Crystal & System & Theory & Remark & Arrhenius activation energy of molecular desorption at 250 °C [eV] & log10(A$_{des}$ / s⁻¹) for molecular desorption at 250 °C & lg(k$_{des}$/s⁻¹), molecular desorption, T = 150 °C & lg(k$_{des}$/s⁻¹), molecular desorption, T = 250 °C & lg(k$_{des}$/s⁻¹), molecular desorption, T = 350 °C \\
\hline
amorphous SiO$_2$ surface bearing 4.1 OH groups per nm² & RuO4 adsorbed on a full inhibitor layer of octylphosphonic acid (bound by OctPO3H2 + OH* → PC8H18O3* + H2O; 4.1 per nm²), less one molecule per cell,, A = 1.45 nm² per cell & transition-state theory on r2SCAN+rVV10 & not checked against measurements; one patch of a glass that a learned potential made; the reference layer relaxed to a lower form; the slab has a lower form; with estimated vibrations & 0.49 & 15.4 & 9.5 & 10.6 & 11.4 \\